Computed values

InGaZnO4 in a low-density amorphous state at 5.53 g/cm³, In atom (with a share of the trapped electrons; neighbours O at 2.16, 2.23, 2.28 and 2.42 Å; nearest metal In at 2.86 Å; 3.99 Å from the defect) at interstitial H (charge -1; as a hydroxyl; nearest metals Zn at 2.5 Å, Zn at 2.5 Å, In at 2.6 Å, Ga at 2.7 Å and Ga at 2.9 Å); r²SCAN ΔSCF (remark: not checked against measurements; a learned potential made the glass; metals trap two of the electrons, and in HSE06 such forms are almost never as stable as charge +1; without the cell's charged background, about 0.2 eV higher per unit of positive charge); In 3d XPS binding energy shift vs. the mean over In atoms in the defect-free film: 0.09 eV